DFT results

When MgCd4ZnTe6 in Cm (+0.5% biaxial strain in the (001) plane) is calculated with r2SCAN, the calculated E_gap is 1.44 eV.
We ran HSE06 on Al2 Mg1 S2 Se2 in R-3m (-0.8% biaxial strain in the (0001) plane) and found that its calculated direct gap E_g,dir is 3.505 eV.